{"formula": "TaNbRu2", "sg": "P4/mmm", "case": "(110) surface, 6.5 Å film", "xc": "PBEsol", "density of states within about 0.2 eV of the Fermi level [states/eV per atom]": 0.850}
{"formula": "Ge₄NbTi", "sg": "C2, #5", "case": "substitutional hafnium impurity at the titanium site (Hf_{Ti}), 1 of 5 replaced", "xc": "PBE", "density of states within about 0.4 eV of the Fermi level [states/eV per atom]": 0.504}
{"formula": "In2TeSe", "sg": "R3m", "xc": "PET-MAD-S 1.6+D3(BJ) (machine-learned potential)", "remark": "without LO-TO splitting", "highest zone-center phonon frequency [cm⁻¹]": 218}
{"formula": "HfO₈W₂Zr", "sg": "C222, #21", "xc": "PBE", "density [g/cm³]": 8.156, "mean distance to the nearest neighbour [Å]": 2.021, "lattice constant a [Å]": 5.707, "lattice constant b [Å]": 9.553, "lattice constant c [Å]": 5.717, "mean distance from Hf to its 6 nearest neighbours [Å]": 2.075}